First-principles data

Compound & Case & Theory & Remark & Shortest bond from adsorbate B to surface Mo [Å] \\
\hline
atomic B adsorbed on Mo(110) precovered with 8.9 Cl per nm² & 1.12 nm² cell & rev-vdW-DF2 & the surface itself rearranges; the layer rearranges into a higher form than its reference, and a lower one may exist; an adsorbed atom has sunk below the surface & 2.14 \\